When cubic perovskite AgO3Ta is calculated with DFT (LDA), the harmonic average of the effective mass of holes over crystal directions is 1.581 m_0, the Voigt–Reuss–Hill shear modulus is 92.94 GPa, the E_Hill is 246.7 GPa, the elastic tensor component C11 is 491.8 GPa and the elastic tensor component C12 is 111.1 GPa. When Ca3NP2Y [No. 71] is calculated with DFT (PBEsol), the harmonic average of the effective mass of holes over crystal directions is 0.253 m_0. When Cd2PbSTe2 [No. 44] is calculated with DFT (PBEsol), the harmonic average of the effective mass of holes over crystal directions is 0.687 m_0. We ran DFT (PBEsol) on Ga3N6Sc2Y [No. 8] (using the YSc2In3N6 cell parameters) (remark: doubtful: a control may not isolate what it is meant to, or may not be quite as described) and found that its harmonic average of the effective mass of holes over crystal directions is 0.638 m_0. We ran DFT (PBEsol) on CdMgSeTe [Pmn21] and found that its harmonic average of the effective mass of holes over crystal directions is 0.480 m_0, its Voigt–Reuss–Hill shear modulus is 14.14 GPa, its E_Hill is 38.27 GPa, its Poisson's ratio (Voigt–Reuss–Hill average) is 0.353 and its longitudinal sound velocity v_l (polycrystalline) is 3.624 km s⁻¹. When AlLiO2 [No. 194] is calculated with DFT (r2SCAN), the harmonic average of the effective mass of holes over crystal directions is 1.183 m_0. We ran DFT (PBEsol) on HgLi2SSe3Sn [No. 8] and found that its harmonic average of the effective mass of holes over crystal directions is 0.374 m_0. When C12H14N4O6Zn [No. 2] is calculated with r²SCAN+D4 (remark: doubtful), the harmonic average of the effective mass of holes over crystal directions is 2.914 m_0. We ran mBJ on O8Si2SnZr [No. 82] ((001) biaxial strain, ε = +3%) (remark: doubtful) and found that its harmonic average of the effective mass of holes over crystal directions is 3.797 m_0. We ran rev-vdW-DF2 on ordered Hf0.5Zr0.5O3 [No. 6] (remark: doubtful) and found that its harmonic average of the effective mass of holes over crystal directions is 8.982 m_0. We ran mBEEF on Ca2Ti2SnO8 [C2/m] (remark: doubtful) and found that its harmonic average of the effective mass of holes over crystal directions is 2.671 m_0. We ran SG4 on Cd3I3Sb [No. 6] and found that its harmonic average of the effective mass of holes over crystal directions is 0.209 m_0. When ordered AgBS1.5Se0.5 [No. 1] (P1 atomic arrangement with 42% mixed pairs) is calculated with DFT (r2SCAN), the harmonic average of the effective mass of holes over crystal directions is 0.882 m_0 and the configurational energy relative to the ordered C2 structure containing 46% unlike pairs is 2.738 meV atom⁻¹. When C10H8Br2Cl2N2Pd [No. 2] is calculated with HSE06+D3(BJ) (remark: doubtful), the harmonic average of the effective mass of holes over crystal directions is 5.204 m_0. We ran r²SCAN+D3(BJ) on C2O6P2S2 [No. 15] (under 6 GPa) and found that its harmonic average of the effective mass of holes over crystal directions is 0.948 m_0. When MgZnGa2Al2O8 [Imm2] is calculated with DFT (PBEsol) (remark: doubtful), the harmonic average of the effective mass of holes over crystal directions is 1.971 m_0.